cubic yttrium sesquioxide, Se-on-O substitution, optimal growth conditions for doping, Se at -4.2 eV and O at -6.46 eV on a chemical-potential scale where the pure elements are 0 | r²SCAN with HSE06 band edges (remark: not checked against measurements) | formation energy with Fermi level at valence band top (charge +2) -0.93 eV | formation energy with Fermi level at valence band top (charge 0) 2.83 eV | formation energy with Fermi level in mid gap 2.83 eV
macedonite (lead(II) titanate), Si-on-Pb substitution, optimal growth conditions for doping, Si at -3.77 eV and Pb at 0 eV on a chemical-potential scale where the pure elements are 0 | r²SCAN with HSE06 band edges (remark: not checked against measurements) | formation energy with Fermi level at valence band top (charge +2) -0.65 eV | formation energy with Fermi level in mid gap 2.41 eV
2H-moly disulfide, P in an interstitial position, dopant-favourable growth limit, μ_P − μ_P(elemental) = 0 eV | r²SCAN+rVV10 with HSE06 band edges (remark: a lower state may be missing; not checked against measurements) | formation energy with Fermi level at valence band top (charge +1) 3.56 eV | formation energy with Fermi level at valence band top (charge -1) 3.63 eV | formation energy with Fermi level in mid gap 2.89 eV
ScAl7N8 in Cm, Cl on N's site, an ordered alloy, on the 2a site with 4 Al neighbours at a mean 1.94 Å, in the growth that favours it most, with chemical potentials relative to the elements of -2.82 eV for Cl and -3.05 eV for N | r²SCAN with HSE06 band edges (remark: not converged with the cell's size; the host itself is unstable; the chemical potentials are unsure; not checked against measurements) | formation energy with Fermi level at valence band top (charge -1) 11.33 eV | formation energy with Fermi level at valence band top (charge -2) 16.88 eV
4H-SiC in P63mc, Cu on Si's site, on the 2b site with 4 C neighbours at a mean 1.89 Å, in the growth that favours it most, with chemical potentials relative to the elements of 0 eV for Cu and -0.59 eV for Si | r²SCAN with HSE06 band edges (remark: not checked against measurements) | formation energy with Fermi level at valence band top (charge 0) 4.64 eV | formation energy with Fermi level at valence band top (charge -1) 6.16 eV | formation energy with Fermi level at valence band top (charge -2) 8.27 eV | formation energy with Fermi level in mid gap 4.59 eV
2H-tungsten(IV) selenide in P6<sub>3</sub>/mmc, Pt-on-W substitution, optimal growth conditions for doping, Pt at -1.33 eV and W at -1.83 eV on a chemical-potential scale where the pure elements are 0 | r²SCAN+rVV10 with HSE06 band edges (remark: the defect may not keep this charge in a larger cell; not checked against measurements) | formation energy with Fermi level at valence band top (charge -3) 7.25 eV | formation energy with Fermi level at valence band top (charge -4) 9.18 eV
zinc-blende GeSi in F-43m, Al on Ge's site, in the growth that favours it most, with chemical potentials relative to the elements of 0 eV for Al and 0 eV for Ge | r²SCAN with HSE06 band edges (remark: not checked against measurements) | formation energy with Fermi level at valence band top (charge -1) 1.06 eV | formation energy with Fermi level in mid gap 0.51 eV
α-quartz germanium(IV) oxide, Ga-on-Ge substitution, each chemical potential set to the energy per atom of the pure element | HSE06 hybrid DFT (remark: not converged with the cell's size; not checked against measurements) | formation energy with Fermi level at valence band top (charge +3) -2.17 eV
alpha-gallium sesquioxide, Si-on-O substitution, optimal growth conditions for doping, Si at -2.39 eV and O at -3.34 eV on a chemical-potential scale where the pure elements are 0 | r²SCAN with HSE06 band edges (remark: not checked against measurements) | formation energy with Fermi level at valence band top (charge +2) -0.07 eV | formation energy with Fermi level at valence band top (charge 0) 7.98 eV | formation energy with Fermi level at valence band top (charge -1) 12.77 eV | formation energy with Fermi level at valence band top (charge -2) 17.25 eV
indium aluminum nitride (InAl<sub>7</sub>N<sub>8</sub>) in Cm, Cr-on-Al substitution, ordered alloy, Wyckoff 4b, NN: 4 N, d<sub>avg</sub> = 1.89 Å, Δμ(Cr) = -1.55 eV, Δμ(Al) = -3.06 eV vs. elements | r²SCAN with HSE06 band edges (remark: an unsure finite-size correction; not checked against measurements) | formation energy with Fermi level at valence band top (charge +3) -1.92 eV
wurtzite aluminium nitride in P6<sub>3</sub>mc, W in an interstitial position, each chemical potential set to the energy per atom of the pure element | HSE06 hybrid DFT (remark: a lower state may be missing; the guest may have taken a host atom's site; an unsure finite-size correction; a hybrid suits this metal reservoir poorly; not checked against measurements) | formation energy with Fermi level at valence band top (charge +5) 1.12 eV
WO<sub>3</sub> (tungstia) in P2<sub>1</sub>/c, Ge-on-W substitution, optimal growth conditions for doping, Ge at -3.25 eV and W at -5.96 eV on a chemical-potential scale where the pure elements are 0 | r²SCAN with HSE06 band edges (remark: not checked against measurements) | formation energy with Fermi level at valence band top (charge +3) 0.34 eV | formation energy with Fermi level at valence band top (charge +2) 1.26 eV | formation energy with Fermi level at valence band top (charge +1) 2.58 eV | formation energy with Fermi level at valence band top (charge 0) 4.27 eV | formation energy with Fermi level at valence band top (charge -1) 5.15 eV | formation energy with Fermi level at valence band top (charge -2) 6.42 eV